| Crystal | Space group | System | Theory | Magnetic ions' share of the states at the poorer edge of that gap [%] |
|---|---|---|---|---|
| Sr2FeWO6 | P21/c | - | PBEsol+DMFT at 600 K | 6 |
| tetragonal FeO | I-4m2 | double counting: following, kelvin: 600 | PBEsol+DMFT at 600 K | 0.0 |
| spinel ZnFe2O4 | - | double counting: following, kelvin: 600 | PBEsol+DMFT at 600 K | 43 |
| Pb2CoVO5 | Pnma | double counting: following, kelvin: 600 | PBEsol+DMFT at 600 K | 0.0 |
| orthorhombic Li2CrO3 | Ama2 | double counting: following, kelvin: 600 | PBEsol+DMFT at 600 K | 67 |
| Ba2La2NiTe2O12 | R-3 | - | PBEsol+DMFT at 600 K | 1 |
| tetragonal GaCrSbO6 | P4_2nm | double counting: following, kelvin: 600 | PBEsol+DMFT at 600 K | 72 |
| Ca2NiTcO6 | P21/c | double counting: following, kelvin: 600 | PBEsol+DMFT at 600 K | 0.0 |
| monoclinic NiO(OH) | P2_1 | double counting: following, kelvin: 600 | PBEsol+DMFT at 600 K | 0.0 |
| orthorhombic Mn3(AsO4)(OH)4 | Pnma | - | PBEsol+DMFT at 600 K | 57 |
| monoclinic La2MgCoO6 | P2_1/c | double counting: following, kelvin: 600 | PBEsol+DMFT at 600 K | 71 |
| tetragonal CrNbVO6 | P4_2nm | double counting: following, kelvin: 600 | PBEsol+DMFT at 600 K | 80 |
| rhombohedral Na4Fe3O8 | R-3m | double counting: following, kelvin: 600 | PBEsol+DMFT at 600 K | 45 |
| Na2FeS2 | Ibam | double counting: following, kelvin: 600 | PBEsol+DMFT at 600 K | 79 |
| cubic SrMnO3 | Pm-3m | double counting: following, kelvin: 600 | PBEsol+DMFT at 600 K | 58 |
| tetragonal Sr3Fe2O5Br2 | I4/mmm | - | PBEsol+DMFT at 600 K | 43 |
| NiMnSe2 | P-3m1 | double counting: following, kelvin: 600 | PBEsol+DMFT at 600 K | 0.0 |
| orthorhombic Ba2La2Mn4O11 | Pmmm | double counting: following, kelvin: 600 | PBEsol+DMFT at 600 K | 58 |
| hexagonal Li2Fe3SbO8 | P6_3mc | - | PBEsol+DMFT at 600 K | 39 |
| tetragonal Sr3Fe2O5Cl2 | I4/mmm | - | PBEsol+DMFT at 600 K | 47 |
| trigonal NaMnTiBr6 | P312 | double counting: following, kelvin: 600 | PBEsol+DMFT at 600 K | 86 |
| triclinic Cr2SeS2 | P-1 | double counting: following, kelvin: 600 | PBEsol+DMFT at 600 K | 37 |
| triclinic MnTcO3 | P-1 | double counting: following, kelvin: 600 | PBEsol+DMFT at 600 K | 69 |